r2SCAN gives the Ba₄SrCa₈(101̄1) surface in R3̄m (top layer a half layer of Ca, then Ba, Ca, Ca, Ba, Ca, Ca, Ba, Ca and Ca) an electron work function of 2.52 eV. r2SCAN gives the Fe₃CoB₄(012) surface in Pm (top layer 2 B, then 2 Fe) an electron work function of 5.08 eV. r2SCAN gives the MgAu₂Ga(0001) surface in P6₃/mmc (top layer a half layer of Au, then Ga) an electron work function of 4.37 eV. r2SCAN gives the (201) surface of Mn2Ga2Ge in C2/m (ending in Ga over Mn) an electron work function of 4.34 eV. r2SCAN predicts that the NbIrGe(210) surface in Pnma (top layer Ge, then Nb) has an electron work function of 4.64 eV. r2SCAN predicts that the Sr₂MgRhO₆(001) surface in I4/m (top layer MgRhO₄, then Sr₂O₂) has an electron work function of 5.46 eV. r2SCAN gives the La₃Ni₄P₄O₂(1013) surface in I4/mmm (top layer Ni₂P₂O, then La) an electron work function of 3.96 eV. r2SCAN predicts that the V₆PtGa(110) surface in Pm3̄ (top layer 2 V, then 2 V and PtGa) has an electron work function of 4.12 eV. r2SCAN predicts that the La₂RhCuZn₄(001) surface in Amm2 (top layer a half layer of La, then La, 2 Zn and Rh) has an electron work function of 2.52 eV. r2SCAN predicts that the (103) surface of Ca2Co6P5 in I4/mmm (ending in half a plane of Co over half a plane of P, P, half a plane of Co and P) has an electron work function of 4.36 eV. r2SCAN gives the AgMn₃Cr₈S₁₆(101̄1) surface in R3m (top layer Cr (out of 3 Cr), then 2 S) an electron work function of 4.55 eV. r2SCAN predicts that the (010) surface of MgPd5 in Cmmm (ending in 2 Pd over MgPd) has an electron work function of 4.96 eV. r2SCAN predicts that the Zr₃Pd₂PtIn₃(112̄1) surface in P6̄2m (top layer 2 Pd, then 2 Zr) has an electron work function of 4.03 eV. r2SCAN gives the Ba₄Sc₃O₁₀(101) surface in I4/mmm (top layer O, then ScO, O and Ba) an electron work function of 4.58 eV. r2SCAN gives the (101) surface of SrGa4 in I4/mmm (ending in Sr over Ga) an electron work function of 2.25 eV. r2SCAN predicts that the Sm₂Zn₆Ge₃(112̄1) surface in P6̄2m (top layer Zn, then Ge) has an electron work function of 4.42 eV. r2SCAN predicts that the (110) surface of B20 RhSi in P213 (ending in Si over RhSi) has an electron work function of 5.07 eV. r2SCAN gives the Sr₂Nb₅O₉(001) surface in P4/mmm (top layer a half layer of Sr, then O) an electron work function of 3.80 eV. r2SCAN gives the quadruple perovskite SrCu₃Ru₄O₁₂(110) surface (top layer 2 O, then O) an electron work function of 4.64 eV. r2SCAN predicts that the Ti₂NbP(001) surface in Cmcm (top layer a half layer of Ti, then NbP) has an electron work function of 3.21 eV. r2SCAN gives the (10-11) surface of BaAg5 in P6/mmm (ending in Ag over Ag and BaAg2) an electron work function of 3.82 eV. r2SCAN gives the Sc₅Hf₃N₈(0001) surface in R3̄m (top layer a half layer of Sc, then 4 N) an electron work function of 3.55 eV. r2SCAN gives the Li₂PdSb(100) surface in F4̄3m (top layer LiPd, then LiSb) an electron work function of 3.23 eV. r2SCAN predicts that the Ba₃ZrRuO₇(001) surface in I4mm (top layer O, then Ba and RuO₂) has an electron work function of 1.65 eV. r2SCAN predicts that the CeRu₂Si₂(001) surface in I4/mmm (top layer Si, then 2 Ru) has an electron work function of 5.07 eV. r2SCAN gives the perovskite-type SmRh₃B(111) surface (top layer a half layer of B, then SmRh₃) an electron work function of 4.37 eV. r2SCAN gives the (310) surface of Ti4P3 in I-43d (ending in Ti over TiP2) an electron work function of 3.85 eV. r2SCAN predicts that the CaNi₅(101̄1) surface in P6/mmm (top layer CaNi₂, then Ni) has an electron work function of 3.47 eV. r2SCAN predicts that the Zr₃Si(110) surface in P4₂/n (top layer 2 Zr, then ZrSi) has an electron work function of 3.34 eV. r2SCAN predicts that the (100) surface of ScPtP in Pnma (ending in Sc over Pt) has an electron work function of 2.53 eV. r2SCAN+rVV10 gives the MgMnIn₄Se₈(0001) surface in R3m (top layer Mn, then Mg) an electron work function of 3.83 eV. r2SCAN+rVV10 predicts that the La₆SnP₄(010) surface in Cmcm (top layer Sn (out of LaSn), then 2 La, La (out of LaSn) and 2 P) has an electron work function of 3.18 eV.